Calculated properties

[SCC-DFTB (tight binding)] hcp silver (11-20) surface (#194), d_slab = 7.2 Å: density of states within about 0.2 eV of the Fermi level = 0.361 states/eV per atom